Calculated properties

Q: What does DFT (r2SCAN) give for Mo at the Σ5 (210)[001] symmetric tilt grain boundary of Cu (fcc) (1.17 solute atoms per nm²) (remark: this method missed its lab check)?
A: The lowest segregation energy E_seg,min with respect to the most stable solute site in bulk Cu (negative if bound) is -0.39 eV.